Compound, Space group, Case, Theory, Remark, Result
(11-20)-oriented ordered PbS0.5Se0.5 surface, "R-3m, No. 166", 8.6 Å thick film, r2SCAN+rVV10, -, ionization energy 4.92 eV
(010)-oriented ordered In0.8Al0.2P0.6Sb0.4 surface, "R3m, No. 160", 6.4 Å thick film, r2SCAN+D4, -, E_vac − E_CBM 4.59 eV
HfTaC2 (hafnium tantalum carbide), "R-3m, No. 166", -, PBEsol, -, V/N 11.5 Å^3/atom
(100)-oriented intermetallic AgCuAl surface, "I4mm, No. 107", 14.2 Å thick film, PBE, doubtful, DOS near EF (about ±0.2 eV) 0.309 states/eV per atom
2H ε-gallium selenide, -, "nanosheet, 1-layer slab", PBEsol+D3(BJ), doubtful: it includes the strain energy of another functional's geometry, ΔEf -0.42 eV/atom
WSSe, R3m, "sheet, 1 layer", LDA, doubtful: it includes the strain energy of another functional's geometry, ΔEf -0.75 eV/atom
MgCO3, Pnma, "(110) surface, 4.7 Å film", PBE, -, avg. NN distance rNN 1.421 Å; extent of the slab's atomic coordinates along the surface normal 4.391 Å; shortest interatomic distance 1.244 Å
CaCl2-type TiO2, Pnnm, "N substituting for O, under -1.5% of biaxial strain in the (100) plane, 1 in 32", PBE, -, cell length a 4.574 Å; length of lattice vector b 4.746 Å; unit-cell parameter c 2.919 Å; mean distance between the dopant and its 3 nearest neighbours 2.011 Å; relative change in volume per atom 0.356 %
ordered Sn0.6Si0.2Ge0.2, "Pm, No. 6", -, SCAN, -, V/N 29.4 Å^3/atom
SnSi3Ge4, Cm, -, PBEsol, -, ΔEf 0.06 eV/atom
palladium ditelluride, "Pa-3, No. 205", "point defect Cu(Pd), sublattice concentration 1/8", WC, doubtful: it includes the strain energy of another functional's geometry, substitutional energy 1.01 eV
ordered MgSn0.5Si0.5N2, "Pc, No. 7", "point defect V(N)[0] (site 1 of 4), simulation box of 32 atoms", PBEsol, -, theoretical largest spacing between adjacent energy levels near the Fermi level 1.234 eV; theoretical energy gap between occupied and unoccupied states 0.074 eV
ordered W0.4Mo0.6S0.6Se1.4, "Cm, No. 8", -, optB88-vdW, -, harmonic mean of the directional hole effective masses 0.853 mₑ
tin carbide, "P63mc, No. 186", -, MS2, -, theoretical largest spacing between adjacent energy levels near the Fermi level 0.883 eV; theoretical energy gap between occupied and unoccupied states 0.883 eV
ordered Ge0.25Si0.75O2, "Cmmm, No. 65", "point defect Ga(Si) (site 2 of 2), sublattice concentration 1/6", MACE-MPA-0 (machine-learned potential), -, substitutional energy 3.62 eV
ordered Mg0.5Cd0.5In2O4, "F-43m, No. 216", -, PBE, doubtful, harmonic mean of the directional hole effective masses 6.595 mₑ
(100)-oriented platinum dibismuthide surface, "I4/mmm, No. 139", 10.2 Å thick film, WC, -, electron work function 4.37 eV
intermetallic NaLiHg, "P-6m2, No. 187", "point defect Li(Hg)[0], simulation box of 36 atoms", LAK, -, DOS near EF (about ±0.4 eV) 0.416 states/eV per atom
Si2CGe, "Cm, No. 8", -, PBEsol, -, shortest interatomic distance 1.900 Å
intermetallic LuPdIn, "P31m, No. 157", "point defect Pd(Lu)[0], simulation box of 27 atoms", PBEsol, -, DOS near EF (about ±0.4 eV) 0.564 states/eV per atom
ordered ZrS1.5Se0.5, -, nanosheet, HSE06, -, ionization energy 6.53 eV
(010)-oriented M-type lutetium tantalate surface, "C2/c, No. 15", 16.3 Å thick film, PBE, -, specific surface energy 1.32 J/m²
ZrTaC2 (zirconium tantalum carbide), "P4/mmm, No. 123", "point defect Ta(Zr)[0], supercell size: 32 atoms, reference: pure elements", PET-MAD-S 1.6 (machine-learned potential), -, E_f 0.50 eV
ordered MoSeTe0.25S0.75, -, nanosheet, HSE06, doubtful, ionization energy 5.69 eV
K2PtH4 (potassium platinum hydride), "I4/mmm, No. 139", "(100)-oriented surface, 14.2 Å thick film", PBE0@PBE, -, theoretical Eg^dir 4.541 eV
AgLiCl2 (silver lithium chloride), "R-3m, No. 166", "(10-10)-oriented surface, 5.4 Å thick film", HSE03, -, theoretical band gap 3.56 eV
delafossite copper scandium oxide, "R-3m, No. 166", "point defect V(O)[0], supercell size: 28 atoms, reference: pure elements", PBE, doubtful: it includes the strain energy of another functional's geometry, E_f 4.96 eV
ordered Ti0.5Zr0.5Sn0.5Si0.5O4, "P-1, No. 2", -, MACE-MPA-0 (machine-learned potential), doubtful: the cell and its end members may not have kept one structure, ΔE_mix vs. C2/m TiSn2SiO8 and C2/m TiZr2SiO8 18.35 meV/atom
(001)-oriented alpha-cristobalite germanium dioxide surface, -, 9.0 Å thick film, PBE+D3(BJ), -, ionization energy 7.87 eV
alpha-tungsten disilicide, -, "point defect In(Si), sublattice concentration 1/18", PBE, -, substitutional energy 2.45 eV
Ti6CN5, C2/m, -, r2SCAN, -, cell length a 15.61 Å; length of lattice vector b 3.002 Å; unit-cell parameter c 5.204 Å; β angle of the conventional unit cell 109.4 degrees
Na2BrCl, P4/mmm, "(110) surface, 8.7 Å film", PBE0@PBE, -, theoretical band gap 6.62 eV